When the yttrium scandium gallium nitride YSc2GaN4 (P4/mmm, No. 123) (under biaxial strain of +1.5% in the (001) plane, other dimensions fixed) is calculated with PET-MAD-S 1.6 (machine-learned potential), the energy difference ΔE with respect to the unstrained lattice is 6.079 meV/atom and the mean in-plane normal stress in the tension-positive convention is 5.227 GPa.

We ran GGA-PBE on zinc silicon nitride (ZnSiN2) (R-3m, No. 166) (-2% (0001) biaxial strain) and found that its energy difference ΔE with respect to the unstrained lattice is 14.01 meV/atom and its mean in-plane normal stress in the tension-positive convention is -13.05 GPa.

When PZT 50/50 (Pb2ZrTiO6) (P4mm, No. 99) (+1.2% (001) biaxial strain) is calculated with LDA, the energy difference ΔE with respect to the unstrained lattice is 2.431 meV/atom and the mean in-plane normal stress in the tension-positive convention is 2.602 GPa.

We ran PBE+D3 on Mg3CdN2I2 (Cmm2) (+2.4% uniaxial strain along [010]) and found that its energy difference ΔE with respect to the unstrained lattice is 4.036 meV/atom and its σ_uniaxial (tensile > 0) is 2.332 GPa.

We ran MACE-MPA-0 (machine-learned potential) on NdLa intermetallic (R-3m, No. 166) (-1.5% (0001) biaxial strain) and found that its energy difference ΔE with respect to the unstrained lattice is 3.554 meV/atom and its mean in-plane normal stress in the tension-positive convention is -1.074 GPa.

We ran rigid-ion Morse (force field) on BaSrTi2O6 (Fm-3m) (+1.6% uniaxial strain along [001]) and found that its energy difference ΔE with respect to the unstrained lattice is 1.412 meV/atom and its σ_uniaxial (tensile > 0) is 2.237 GPa.

When CdHg4S5 (R3m) (-0.8% biaxial strain in the (0001) plane) is calculated with GGA-PBEsol, the energy difference ΔE with respect to the unstrained lattice is 0.973 meV/atom and the mean in-plane normal stress in the tension-positive convention is -0.769 GPa.

We ran PET-OMat-S (machine-learned potential) on Ti2CoNiGe2 (Pmn21) (+1.2% biaxial strain in the (001) plane) and found that its energy difference ΔE with respect to the unstrained lattice is 2.679 meV/atom and its mean in-plane normal stress in the tension-positive convention is 2.551 GPa.

When B2 Hg1 O6 Ti1 (R-3, No. 148) (under biaxial strain of +1.5% in the (0001) plane, other dimensions fixed) is calculated with GGA-PBE, the energy difference ΔE with respect to the unstrained lattice is 5.482 meV/atom and the mean in-plane normal stress in the tension-positive convention is 5.215 GPa.

When Cd3Hg3SeTe5 (Cm) (+1% uniaxial strain along [100]) is calculated with GGA-PBEsol, the energy difference ΔE with respect to the unstrained lattice is 0.356 meV/atom and the σ_uniaxial (tensile > 0) is 0.385 GPa.

When the yttrium indium nitride YInN2 (C2/m, No. 12) (+2% [100] uniaxial strain) is calculated with MACE-MPA-0 (machine-learned potential), the energy difference ΔE with respect to the unstrained lattice is 4.351 meV/atom and the σ_uniaxial (tensile > 0) is 4.957 GPa.

We ran r²SCAN on AgCuAl2 intermetallic (P-6m2, No. 187) (under biaxial strain of -1.5% in the (0001) plane, other dimensions fixed) (remark: doubtful) and found that its energy difference ΔE with respect to the unstrained lattice is 6.006 meV/atom.

When CaMg2Bi2 (P-3m1) (-1% uniaxial strain along [1-100]) is calculated with PET-OMat-S (machine-learned potential), the energy difference ΔE with respect to the unstrained lattice is 0.517 meV/atom and the σ_uniaxial (tensile > 0) is -0.528 GPa.

We ran PET-OMat-S (machine-learned potential) on 4H-silicon carbide (P63mc, No. 186) (uniaxial strain ∥ [0001]: +1%, transverse dimensions constant) and found that its energy difference ΔE with respect to the unstrained lattice is 1.703 meV/atom and its σ_uniaxial (tensile > 0) is 5.177 GPa.

We ran MACE-MPA-0 (machine-learned potential) on scheelite lanthanum niobate (-1.5% (001) biaxial strain) and found that its energy difference ΔE with respect to the unstrained lattice is 4.550 meV/atom and its mean in-plane normal stress in the tension-positive convention is -3.397 GPa.

When Ag2TaNbO6 (R3) (+1% biaxial strain in the (0001) plane) is calculated with rev-vdW-DF2, the energy difference ΔE with respect to the unstrained lattice is 1.804 meV/atom and the mean in-plane normal stress in the tension-positive convention is 2.321 GPa.

We ran PET-OMat-S+D3(BJ) (machine-learned potential) on α-quartz silica (P3121, No. 152) (+2% (0001) biaxial strain) and found that its energy difference ΔE with respect to the unstrained lattice is 2.909 meV/atom and its mean in-plane normal stress in the tension-positive convention is 1.814 GPa.

When Ge3 Si1 (C2/m, No. 12) (uniaxial strain ∥ [001]: +3%, transverse dimensions constant) is calculated with Tersoff (force field), the energy difference ΔE with respect to the unstrained lattice is 9.599 meV/atom and the σ_uniaxial (tensile > 0) is 4.580 GPa.

We ran GGA-PBE on HfTaV4 (R-3m) (-4.5% biaxial strain in the (11-20) plane) and found that its energy difference ΔE with respect to the unstrained lattice is 29.81 meV/atom and its mean in-plane normal stress in the tension-positive convention is -9.027 GPa.

When Cu2ZnGeTe4 (I-4) (+1.6% biaxial strain in the (001) plane) is calculated with AM05, the energy difference ΔE with respect to the unstrained lattice is 2.919 meV/atom and the mean in-plane normal stress in the tension-positive convention is 1.087 GPa.

When the tungsten niobium carbide WNb2C3 (P-3m1, No. 164) (under biaxial strain of +2% in the (0001) plane, other dimensions fixed) is calculated with PET-OMAD-S (machine-learned potential), the energy difference ΔE with respect to the unstrained lattice is 16.71 meV/atom and the mean in-plane normal stress in the tension-positive convention is 12.09 GPa.

We ran GGA-PBE on ScIn2GaO6 (R3) (-1.2% biaxial strain in the (0001) plane) and found that its energy difference ΔE with respect to the unstrained lattice is 3.975 meV/atom and its mean in-plane normal stress in the tension-positive convention is -4.120 GPa.

We ran MACE-MPA-0+D3(BJ) (machine-learned potential) on MgGeN2 (R-3m) (-2% biaxial strain in the (0001) plane) and found that its energy difference ΔE with respect to the unstrained lattice is 13.89 meV/atom and its mean in-plane normal stress in the tension-positive convention is -12.22 GPa.

When AuInSeTe (R3m) (+2.4% uniaxial strain along [0001]) is calculated with MACE-MPA-0 (machine-learned potential), the energy difference ΔE with respect to the unstrained lattice is 1.443 meV/atom and the σ_uniaxial (tensile > 0) is 0.569 GPa.

We ran PET-OMat-S (machine-learned potential) on the chromium arsenide Cr2As (P4/nmm, No. 129) (+2% (001) biaxial strain) and found that its energy difference ΔE with respect to the unstrained lattice is 6.158 meV/atom and its mean in-plane normal stress in the tension-positive convention is 2.774 GPa.

When the titanium tin selenide TiSnSe4 (P3m1, No. 156) (+2% (0001) biaxial strain) is calculated with PBE+D3(BJ), the energy difference ΔE with respect to the unstrained lattice is 5.528 meV/atom and the mean in-plane normal stress in the tension-positive convention is 2.078 GPa.

We ran GGA-PBEsol on an isolated sheet of molybdenum disulfide (MoS2) (uniaxially strained by +1.5% along a shortest lattice vector) and found that its energy difference ΔE with respect to the unstrained lattice is 2.357 meV/atom and its uniaxial membrane stress (negative in compression) is 1.873 N/m.

When aluminum nitride (AlN) (under biaxial strain of -4.5% in the (11-20) plane, other dimensions fixed) is calculated with MEAM (force field), the energy difference ΔE with respect to the unstrained lattice is 73.67 meV/atom and the mean in-plane normal stress in the tension-positive convention is -27.49 GPa.

We ran PET-OMat-S (machine-learned potential) on hcp thulium (uniaxial strain ∥ [11-20]: -3%, transverse dimensions constant) and found that its energy difference ΔE with respect to the unstrained lattice is 6.184 meV/atom and its σ_uniaxial (tensile > 0) is -2.251 GPa.

When the barium lead niobium oxide BaPbNb2O6 (P4mm, No. 99) (+2% (001) biaxial strain) is calculated with GGA-PBEsol (remark: doubtful), the energy difference ΔE with respect to the unstrained lattice is 11.33 meV/atom.

When CsCl-type RuSi (Pm-3m) (-4.5% uniaxial strain along [001]) is calculated with PET-MAD-S 1.6 (machine-learned potential), the energy difference ΔE with respect to the unstrained lattice is 33.15 meV/atom and the σ_uniaxial (tensile > 0) is -19.64 GPa.

When In2 S1 Te1 (Ima2, No. 46) (+6.75% shear, axes [100] and [010]) is calculated with optB88-vdW, the energy difference ΔE with respect to the unstrained lattice is 4.583 meV/atom and the shear stress τ is 0.707 GPa.